Simulation summary

NiPt2Au9 (C2/m) (ε_biax = +3% in the (001) plane) was studied in HSE12, where its calculated band gap equals 0.00 eV.